Computed values

At the r²SCAN level, FeB-type hafnium monosilicide (Pnma, no. 62) shows an energy liberated by reaction with solid Al of 0.01 eV per Al atom and a first-step aluminum uptake by weight of starting material of 39.2 %.
According to r2SCAN+rVV10, LaOBr (P4/nmm) has an energy liberated by reaction with solid Al of 0.00 eV per Al atom and a first-step aluminum uptake by weight of starting material of 0.0 %.
At the r²SCAN level, ZrAl3 (P4/mmm) shows an energy liberated by reaction with solid Al of 0.00 eV per Al atom and a first-step aluminum uptake by weight of starting material of 0.0 %.
At the r²SCAN level, ordered NiGe₀.₂₅Si₀.₇₅ (P2₁/m, no. 11) (remark: the crystal is unstable) shows an energy liberated by reaction with solid Al of 0.93 eV per Al atom.
According to r²SCAN, Sc3InB4 (P-6m2) (remark: the crystal is unstable) has an energy liberated by reaction with solid Al of 0.76 eV per Al atom.
According to r²SCAN, TiTa2InB4 (Pmmm) (remark: the crystal is unstable) has an energy liberated by reaction with solid Al of 1.29 eV per Al atom.
At the r²SCAN level, Y₂InGe₂ (P4/mbm, no. 127) shows an energy liberated by reaction with solid Al of 0.24 eV per Al atom and a first-step aluminum uptake by weight of starting material of 4.1 %.